First-principles data

r2SCAN molecular dynamics run on free-standing single-layer hexagonal BN, recoil ejection of N from the surface, 21.58 eV recoil of the topmost N atom (3 N-B bonds to the surface) at 50° to the outward normal, random open azimuth, 4.06 nm² supercell, 0 K, one trajectory finished: change in potential energy ΔU at t = 5.01 fs = 6.15 eV, change in potential energy ΔU at t = 9.82 fs = 10.01 eV, change in potential energy ΔU at t = 14.78 fs = 11.78 eV, change in potential energy ΔU at t = 20.58 fs = 13.63 eV, change in potential energy ΔU at t = 27.78 fs = 16.22 eV, change in potential energy ΔU at t = 37.45 fs = 17.42 eV
r2SCAN molecular dynamics run on chlorinated m-HfO₂(1̄11) with 2.3 terminal Cl and 6.9 bridging Cl per nm², recoil ejection of O from the surface, kick 50° from the outward normal at a random open azimuth to the O atom with 3 O-Hf bonds to the surface, 2.20 Å below the highest atom, 1.31 nm² cell at 0 K, single trajectory after a 14.02 eV recoil (remark: may be off, as the trajectory didn't conserve energy well) finished: change in potential energy ΔU at t = 91.66 fs = 10.66 eV, change in potential energy ΔU at t = 111.91 fs = 11.17 eV, change in potential energy ΔU at t = 131.94 fs = 10.96 eV, change in potential energy ΔU at t = 152.13 fs = 10.69 eV